* FePd$_4$Co$_3$Pt [Cm, no. 8]: HISS (remark: doubtful: it includes the strain energy of another functional's geometry) energy relative to the composition-weighted average of FePd$_4$Pt$_4$ and FePd$_4$Co$_4$ in their C2/m forms -108.0 meV atom⁻¹